r2SCAN+SOC predicts that electrons in LiBeP [P4/nmm] has a thermopower at room temperature for a doping level of 1e+18 cm⁻³ of -384 uV/K, a thermopower at room temperature for a doping level of 1e+19 cm⁻³ of -195 uV/K, a thermopower at room temperature for a doping level of 1e+20 cm⁻³ of -59 uV/K and a thermopower at room temperature for a doping level of 1e+21 cm⁻³ of -58 uV/K.